Compound; Space group; System; Functional; Remark; Result
Mg5CuO6; C2/m; -; r²SCAN+rVV10; -; "calculated largest Eg near the Fermi energy 2.489 eV; calculated gap between the highest occupied and lowest unoccupied levels 0.809 eV"
orthorhombic indium gallium phosphide InGa2P3; Pmn2_1, orthorhombic; neutral Ga antisite on the P site (next to 4 Ga), 24-atom cell; HSE06; doubtful: the moment doesn't fit the electron count, so bands are partly filled on this k-mesh; "calculated largest Eg near the Fermi energy 0.800 eV; calculated gap between the highest occupied and lowest unoccupied levels 0.000 eV; net μ_spin per cell 0.999 μB; highest spin moment of any atom 0.171 μB"